With HSE06, we obtain for a Sc$_\text{Ge}$ center in tetragonal GeO$_2$ (lowest-energy configuration for each charge state) (remark: not checked against measurements) a V$_{rel}$ (q = 0) of 9.8 Å³.